We ran r2SCAN+U, with HSE06's ε∞ on the nickel tantalum oxide NiTa2O6 (#150) and found that its ω_max(Γ) with LO–TO splitting is 872 cm^-1 and its refractive index for light polarised along the slowest principal axis is 2.22. When ordered La2Gd2Cu2Zr0.5Ti0.5O10 (#2) is calculated with r2SCAN+U, with HSE06's ε∞, the ω_max(Γ) with LO–TO splitting is 764 cm^-1 and the refractive index for light polarised along the slowest principal axis is 2.23. When the calcium chromium vanadium oxide Ca2CrVO6 (#14) is calculated with r2SCAN+U, with HSE06's ε∞, the ω_max(Γ) with LO–TO splitting is 793 cm^-1 and the refractive index for light polarised along the slowest principal axis is 2.49. We ran r2SCAN+U, with HSE06's ε∞ on the cobalt tin tantalum oxide CoSnTa2O8 (#71) and found that its ω_max(Γ) with LO–TO splitting is 833 cm^-1 and its birefringence in the static limit is 6.34. When SnTi2Cu3Na6O12 (#12) is calculated with r2SCAN, with HSE06's ε∞, the ω_max(Γ) with LO–TO splitting is 676 cm^-1 and the birefringence in the static limit is 2.55. We ran r2SCAN+U, with HSE06's ε∞ on LiNbO3-type FeScO3 (R3c) and found that its ω_max(Γ) with LO–TO splitting is 713 cm^-1. When the aluminum chromium vanadium oxide AlCrV2O8 (#12) is calculated with r2SCAN+U, with HSE06's ε∞, the ω_max(Γ) with LO–TO splitting is 1069 cm^-1 and the birefringence in the static limit is 0.14. When SrMnC2O6 (#155) is calculated with r2SCAN+U, with HSE06's ε∞, the ω_max(Γ) with LO–TO splitting is 1563 cm^-1.